With revTPSS, we obtain for carbon dioxide in P4_2/mnm (at 0.5 GPa) a mean electron mass of 0.73 m_e.

With TM, we obtain for Mg4Zn3CdS8 in C2 a mean electron mass of 0.23 m_e.